Computed values

compound; symmetry; case; theory; remark; ionization energy [eV]
Cs2SrSn2Se4; C2/m; (010) surface, 8.5 Å film; SG4; doubtful: the cells may differ in a second way, such as a distortion that only some of them made, so their differences needn't come from the stated change; 4.08
Ag2SrLi2P2 (10-11); R-3m; 3.7 Å thick layer; r2SCAN; -; 3.10
LaHS2; P21/m; (010) surface, 13.2 Å film; optB88-vdW; -; 5.68
ThCs2H2S4 (110); P-1; 9.8 Å thick layer; PBEsol; -; 4.63
B2 CsH (110); -; 10.5 Å thick layer; r2SCAN+D3(BJ); -; 3.02
SrAsH (110); P21/m; 9.5 Å thick layer; HSE06; -; 4.00
Ga2CuAsTe2; -; (100) thin film, ≈10-Å-thick layer, indices in the ordered crystal's lattice basis; HISS; -; 4.60
FeLaF6 (001); Fm-3m; 8.5 Å thick layer; PBEsol; -; 7.23
CdPb5Se6 (010); C2/m; 19.1 Å thick layer; LDA; -; 4.67
Na4TlI5; Immm; (010) surface, 9.9 Å film; MS-B86bl; -; 5.60
CsTlZn2Sb2; P-3m1; (11-20) surface, 11.3 Å film; HISS; -; 3.95
Cd3Zn2SeTe4; Imm2; (010) surface, 8.8 Å film; r2SCAN; -; 5.47
Ag4SiSe4 (010); Cm; 17.6 Å thick layer; MS-PBEl; -; 5.39
CuLaO3 (100); P21/c; 12.8 Å thick layer; HISS; -; 5.95
BaSr3Sb2O; I4mm; (100) surface, 9.9 Å film; PBEsol; -; 2.54
ordered CdSe0.5Te0.5 (100); Pmn21; 8.9 Å thick layer; r2SCAN; -; 5.77
TiSi3C4 (010); Cm; 7.8 Å thick layer; r2SCAN; -; 4.96
SnInBr3 (11-20); R3c; 8.0 Å thick layer; r2SCAN; -; 5.88
ScRbGeCl6 (11-20); P312; 13.3 Å thick layer; HSE06; -; 7.14
Ag2ThNa2Se4 (001); C2/m; 6.9 Å thick layer; PBEsol; -; 3.74
ZnKP (11-20); P-6m2; 12.1 Å thick layer; r2SCAN+rVV10; -; 3.82
ScRbO2 (110); I-42d; 4.2 Å thick layer; r2SCAN+D3(BJ); -; 4.41
CsBH4 (001); F-43m; 14.4 Å thick layer; LDA; -; 6.53
Al2NP (010); Cm; 5.2 Å thick layer; r2SCAN+D4; -; 5.50